compound	symmetry	system	method	remark	ΔE_sub [eV]
Ba2PtPd3Ga4	C222	Li at the Ga position (site 2 of 3), 1 in 12	r2SCAN-L	doubtful: it includes the strain energy of another functional's geometry	0.21
Ba4N2FBr	R-3m	As substituting for N, 1 in 8	PBEsol	-	-0.10
HfPdSi	Pnma	Sc at the Hf position, 1 in 8	PBEsol	-	-0.02
Fe2Co3	I4/mmm	Ni at the Co position (8-fold site), 1 in 15	PBEsol	-	0.28
Ru2NiAg	Cmmm	In substituting for Ag, 1 in 9	PBEsol	-	-0.62
Sc5SeS5	P-1	Hf at the Sc position (site 2 of 3), 1 in 15	HSE06	-	1.46
Ta3W5	Im-3m	Zr at the Ta position, 1 in 12	r2SCAN+SOC	doubtful: it includes the strain energy of another functional's geometry	1.08
K2NaCuF6	Fm-3m	Au substituting for Cu, 1 in 4	MACE-MPA-0 (machine-learned potential)	-	2.16